DFT results

orthorhombic Ti3ReB6 (Amm2) by PBEsol, Reuss's bound at 300 K → BR (300 K, PBEsol) 273 GPa
tetragonal PbICl (P4/nmm) by r2SCAN+rVV10 → E_f -1.09 eV atom⁻¹
rhombohedral La2NCl (R-3m) by r2SCAN+rVV10 → E_f -1.93 eV atom⁻¹
tetragonal MgPd6SnB (P42/mmc) by r²SCAN → magnetization M 0.00 Bohr magnetons per atom
rhombohedral CuTiS2 (R3m) by r²SCAN → volume 16.4 Å³/atom
rock-salt AgO, wavelength: 633, thickness: 10 by r2SCAN, for the best-conducting or the mean polarisation → lowest plasmon resonance energy (max-conductivity or avg. polarization) 2.92 eV
monoclinic ScTaS4 (P2/c) by r2SCAN+rVV10 → volume 20.9 Å³/atom
monoclinic LiIn3Br6 (P21/c) by r2SCAN+rVV10 → volume 29.1 Å³/atom